According to DFT-r2SCAN, an O atom (bonded to 3 Ga and 1 Zn; to 2 Ga and 1 Zn without the defect; 2.89 Å from the defect) at interstitial H (charge -1; as a hydroxyl; nearest metals Zn at 2.2 Å, Ga at 2.6 Å, Ga at 2.7 Å, Ga at 2.8 Å and Ga at 2.9 Å) in amorphous ternary oxide containing gallium and zinc in a mole ratio of 5 to 1 (remark: not checked against measurements; a learned potential made the glass; metals trap two of the electrons; includes a lasting rearrangement of the glass; without the cell's charged background, about 0.2 eV higher per unit of positive charge; with the core hole its sign may differ) has an initial-state chemical shift of the O 1s binding energy from its mean in the defect-free film of 0.67 eV and an initial-state O 1s core-level shift (CLS) from the same atom's binding energy in the pristine structure of 0.50 eV.
According to rev-vdW-DF2, Ni(CH2CHCH2)Cp adsorbed on Ni-terminated δ-Ni2Si(100) (axes b < a < c) precovered with 2.9 N(CH3)2 per nm² (1.05 nm² cell) (remark: this method missed its lab check on clean surfaces) has a formation energy with respect to gas-phase allyl(cyclopentadienyl)nickel of -1.33 eV.
At the r2SCAN on HSE06 geometries level, Ti substituting for Hf complexed with Al substituting for Si (Ti(Hf)–Al(Si)) in hafnon (HfO4Si) (charge +1, spin 1, about C1 symmetry, nucleus: Al with 4 O at 1.69 to 1.80 Å, part of the defect, 1.8 Å from the atom with the most spin) shows a ²⁷Al nuclear quadrupole coupling constant (NQCC) of -13.0 MHz and an integrated spin magnetization in the atom's Voronoi volume of -0.011 electrons.
According to DFT-r2SCAN, an O atom (bonded to 4 In; 2.99 Å from the defect) at an O vacancy holding one H (charge -1; as H on metal; the missing O was bonded to 4 In; nearest metals In at 1.9 Å, In at 2.0 Å, In at 2.3 Å, In at 2.9 Å and Zn at 3.7 Å) in amorphous In-Zn oxide (In:Zn = 5:1) (remark: not checked against measurements; a learned potential made the glass; it may ionize in a larger cell; metals trap two of the electrons, and in HSE06 such forms are almost never as stable as charge +1; without the cell's charged background, about 0.2 eV higher per unit of positive charge; with the core hole its sign may differ) has an initial-state chemical shift of the O 1s binding energy from its mean in the defect-free film of 0.20 eV and an initial-state O 1s core-level shift (CLS) from the same atom's binding energy in the pristine structure of -0.19 eV.
At the ωB97X-D3(BJ) level, the reactant complex of the gas-phase ligand exchange SnCl2 + Si(CH3)3(N(CH3)2) → Sn(N(CH3)2)Cl + SiCl(CH3)3 (multiplicity = 1) shows a ΔS with respect to the free reactants at 298 K and 1 bar of -195.0 J/(mol K) and a net charge of the first reactant fragment from Hirshfeld population analysis of -0.25 e.
According to DFT-r2SCAN, a Ga atom (neighbours O at 1.77, 1.80 and 1.82 Å; nearest metal Zn at 3.12 Å; 2.39 Å from the defect) at an O vacancy (charge +2; the missing O was bonded to 1 In, 1 Ga and 1 Zn; nearest metals Ga at 2.4 Å, Zn at 2.6 Å, In at 2.6 Å, Ga at 2.8 Å and Ga at 2.9 Å) in a-InGaZnO (In:Ga:Zn = 1:4:1) (remark: such values missed their lab check; a learned potential made the glass) has a gallium-71 quadrupolar coupling C_Q of 62.4 MHz and an electric field gradient asymmetry parameter of 0.22.
According to r2SCAN+rVV10, a single Ti adatom on Re(0001) (remark: this method missed its lab check on metal adatoms) has an atomic adsorption energy with respect to the isolated atom (negative means binding) of -5.224 eV.
According to LAK ΔSCF on r2SCAN geometries, an O atom (bonded to 3 Zr at 2.09 to 2.11 Å; 2.8 Å from the defect's centre; 4.7 Å into the monoclinic ZrO2(010) from the electrode's outer plane) at interstitial O (4.3 Å into the monoclinic ZrO2(010) from the electrode's outer plane) in a stack of m-phase ZrO2(010) film between TiN(001) contacts with 5.5 added oxygen atoms per square nanometer (remark: atoms' shifts narrowly missed their lab check; one small model of the interface; includes a wider rearrangement of the stack; the shift's zero is unsure by a few tenths of an eV) has a ΔBE(O 1s) vs. the defect-free m-ZrO2(010) mean at 3–5.5 Å from the metal of -0.26 eV.
According to rev-vdW-DF2, NiCp(NO) adsorbed on Al/Ni-terminated NiAl(110) precovered with 3.0 (Cp) per nm² (cell cross-section 1.64 nm^2) (remark: this method missed its lab check on clean surfaces; the clean surface's cell may differ in width) has a weakening of adsorption relative to the clean surface (positive if weaker) of 0.52 eV.
According to DFT-r2SCAN, a Ga atom (bonded to 5 O; 3.85 Å from the defect) at an O vacancy with one H 2.4 Å away (charge -1; as H on metal; the missing O was bonded to 1 Ga and 2 Zn; the metals nearest to the vacant site are Zn at 1.5 Å, Ga at 1.6 Å, Zn at 1.6 Å, Zn at 3.5 Å and Ga at 3.6 Å) in amorphous InGaZnO4 of low density (5.24 g/cm³) (remark: such values missed their lab check; a learned potential made the glass; metals trap two of the electrons, and in HSE06 such forms are almost never as stable as charge +1) has a gallium-71 quadrupolar coupling C_Q of -8.4 MHz and an electric field gradient asymmetry parameter of 0.76.
At the DFT-HSE06 level, a complex of one oxygen vacancy and 2 hydrogen atoms near the interface of Si4O5N2 on Si(001) (located in Si, interface 2 at a distance of 0.6 Å) (remark: one site in one model; one charge is only metastable; a nearby site is lower; a lower state of another sort isn't counted; this method missed its lab check) shows an Et − Ev (+2/0), Si of -0.15 eV and an Et − Ev (+1/0), Si of -0.88 eV.
According to ωB97M-V/C-PCM//B3LYP-D4, the Si-Si bond oxidation of SiH3-SiH3 (silicon cluster model) by H2O2 in aqueous solution (6 extra explicit H2O, [etchant] = 1 M, multistep oxidation pathway) (remark: this method missed its lab check) has a ΔG‡ at 25 °C (maximum rise in G from the reactants or any prior minimum) of 137.8 kJ mol⁻¹ and a log10 of the pseudo-first-order Eyring rate constant per bond in s⁻¹ at 25 °C and 1 mol/L etchant of -11.3.